DFT results

We ran PET-OMAD-S (machine-learned potential) on FeSi-type CrSi ((001) plane strained biaxially by +3%, remaining dimensions unchanged) and found that its energy relative to the unstrained cell is 28.52 meV/atom and its mean in-plane stress, positive in tension is 12.11 GPa.

We ran revPBE+D3(BJ) on Cu2ZnSnS4 (space group I-42m) (+1.6% uniaxial strain along [001]) and found that its energy relative to the unstrained cell is 0.753 meV/atom and its uniaxial stress, positive in tension is 0.788 GPa.

When W3MoO12 (space group P4/mmm) (-2.4% biaxial strain in the (110) plane) is calculated with SevenNet-0 (machine-learned potential), the energy relative to the unstrained cell is 21.75 meV/atom and the mean in-plane stress, positive in tension is -10.51 GPa.

When Sr₂SnS₄ (space group Ama2, no. 40) (-1% uniaxial deformation along [100]) is calculated with r2SCAN, the energy relative to the unstrained cell is 0.358 meV/atom and the uniaxial stress, positive in tension is -0.389 GPa.

We ran MACE-MPA-0 (machine-learned potential) on NaLiTa₂O₆ (space group R3, no. 146) (+3% strain along [11̄00], no Poisson relaxation) and found that its energy relative to the unstrained cell is 5.869 meV/atom and its uniaxial stress, positive in tension is 5.069 GPa.

When Pb2LaNbO6 (space group Pmm2) (-3% uniaxial strain along [001]) is calculated with PBE, the energy relative to the unstrained cell is 1.748 meV/atom and the uniaxial stress, positive in tension is -0.998 GPa.

We ran PBEsol on sinoite (Si₂N₂O) (biaxially strained by -1% in the (001) plane) and found that its energy relative to the unstrained cell is 2.575 meV/atom and its mean in-plane stress, positive in tension is -3.028 GPa.

When Bi₈Te₉ (space group R3̄m, no. 166) (biaxially strained by +2% in the (0001) plane) is calculated with r2SCAN+D3(BJ), the energy relative to the unstrained cell is 5.591 meV/atom and the mean in-plane stress, positive in tension is 1.264 GPa.

When Al₂AsSb (space group P4̄m2, no. 115) (+2% uniaxial deformation along [110]) is calculated with PBE+D3(BJ), the energy relative to the unstrained cell is 2.012 meV/atom and the uniaxial stress, positive in tension is 1.292 GPa.

We ran r2SCAN+D3(BJ) on WMoSe4 (space group Pmma) (-0.5% biaxial strain in the (001) plane) and found that its energy relative to the unstrained cell is 0.416 meV/atom and its mean in-plane stress, positive in tension is -0.659 GPa.

When SnGeO4 (space group Pnc2) (-1.5% biaxial strain in the (001) plane) is calculated with r2SCAN, the energy relative to the unstrained cell is 6.491 meV/atom and the mean in-plane stress, positive in tension is -6.146 GPa.

When BiSb (space group R3m, no. 160) (+4.5% uniaxial deformation along [0001]) is calculated with SCAN, the energy relative to the unstrained cell is 6.539 meV/atom and the uniaxial stress, positive in tension is 1.396 GPa.

We ran r2SCAN on CuAlC₂O₆ (space group R3̄, no. 148) (biaxially strained by +1.5% in the (0001) plane) and found that its energy relative to the unstrained cell is 3.807 meV/atom and its mean in-plane stress, positive in tension is 4.424 GPa.

When TiSn3S8 (space group R-3m) (+0.75% biaxial strain in the (0001) plane) is calculated with SevenNet-l3i5 (machine-learned potential), the energy relative to the unstrained cell is 0.647 meV/atom and the mean in-plane stress, positive in tension is 0.576 GPa.

When Au4Ag5Sn3 (space group P3m1) (+1.2% biaxial strain in the (0001) plane) is calculated with PBEsol (remark: doubtful), the energy relative to the unstrained cell is 2.725 meV/atom.

We ran CHGNet 0.3.0+D3(BJ) (machine-learned potential) on demicheleite-(Cl) (BiSCl) (-1.5% uniaxial deformation along [010]) (remark: doubtful: it relaxed to a cell whose proportions differ from the given one's by over 8%) and found that its energy relative to the unstrained cell is 0.327 meV/atom and its uniaxial stress, positive in tension is -0.299 GPa.

When alpha-GaN (biaxially strained by -1.2% in the (112̄0) plane) is calculated with WC (remark: doubtful: it includes the strain energy of another functional's geometry), the energy relative to the unstrained cell is -3.368 meV/atom.

We ran EAM (force field) on WMoAl₁₀ (space group P312, no. 149) (biaxially strained by +1% in the (0001) plane) and found that its energy relative to the unstrained cell is 1.275 meV/atom and its mean in-plane stress, positive in tension is 1.120 GPa.

We ran LDA on Ge₂ZrSnO₆ (space group R3m, no. 160) (biaxially strained by +2% in the (101̄0) plane) and found that its energy relative to the unstrained cell is 5.517 meV/atom and its mean in-plane stress, positive in tension is 3.383 GPa.

When AgCuO (space group Cmme, no. 67) (+2% strain along [001], no Poisson relaxation) is calculated with PBE, the energy relative to the unstrained cell is 1.326 meV/atom and the uniaxial stress, positive in tension is 1.252 GPa.

When Si₃Ge₂Sn (space group P3m1, no. 156) ((101̄0) plane strained biaxially by +2.4%, remaining dimensions unchanged) is calculated with GFN1-xTB (tight binding), the energy relative to the unstrained cell is 13.75 meV/atom and the mean in-plane stress, positive in tension is 3.518 GPa.

We ran PBEsol on Ni₃Sn₂Bi₂ (space group C2/m, no. 12) (biaxially strained by -1% in the (010) plane) and found that its energy relative to the unstrained cell is 1.562 meV/atom and its mean in-plane stress, positive in tension is -1.373 GPa.

We ran MACE-MPA-0 (machine-learned potential) on TlInS2-II (space group R-3m) (+4.5% shear strain between [0001] and [11-20]) and found that its energy relative to the unstrained cell is 2.957 meV/atom and its shear stress is 0.858 GPa.

When RuNiSi2 (space group P21) (-3% uniaxial strain along [001], other dimensions held) is calculated with MACE-MPA-0 (machine-learned potential), the energy relative to the unstrained cell is 11.15 meV/atom and the uniaxial stress, positive in tension is -10.32 GPa.

We ran GFN1-xTB (tight binding) on In₂AlGaN₄ (space group P3m1, no. 156) (+1.6% strain along [112̄0], no Poisson relaxation) and found that its energy relative to the unstrained cell is 1.380 meV/atom and its uniaxial stress, positive in tension is 2.076 GPa.

We ran LDA on Pb₃SnS₄ (space group P4/mmm, no. 123) ((110) plane strained biaxially by +2.4%, remaining dimensions unchanged) and found that its energy relative to the unstrained cell is 13.59 meV/atom and its mean in-plane stress, positive in tension is 3.562 GPa.

We ran MACE-MPA-0 (machine-learned potential) on HgZnSeTe (space group R3m, no. 160) (-3% strain along [0001], no Poisson relaxation) and found that its energy relative to the unstrained cell is 6.326 meV/atom and its uniaxial stress, positive in tension is -2.252 GPa.

When LiNbO3-type MgSiO₃ (-1.5% uniaxial deformation along [0001]) is calculated with rigid-ion Morse (force field), the energy relative to the unstrained cell is 1.887 meV/atom and the uniaxial stress, positive in tension is -4.516 GPa.

When Al3P2As (space group P3m1) (+0.5% uniaxial strain along [0001]) is calculated with PBEsol, the energy relative to the unstrained cell is 0.212 meV/atom and the uniaxial stress, positive in tension is 0.692 GPa.

We ran PET-OMat-S (machine-learned potential) on Co₉Cu₅ (space group P3m1, no. 156) ((0001) plane strained biaxially by -2.4%, remaining dimensions unchanged) and found that its energy relative to the unstrained cell is 18.43 meV/atom and its mean in-plane stress, positive in tension is -11.40 GPa.

We ran LDA on YScSi₂O₇ (space group C2, no. 5) (sheared by +3.6% between the [010] and [100] axes) and found that its energy relative to the unstrained cell is 2.856 meV/atom and its shear stress is 2.147 GPa.

We ran MACE-MPA-0 (machine-learned potential) on CuCo₇ (space group P4/mmm, no. 123) (biaxially strained by -1% in the (001) plane) and found that its energy relative to the unstrained cell is 1.737 meV/atom and its mean in-plane stress, positive in tension is -2.604 GPa.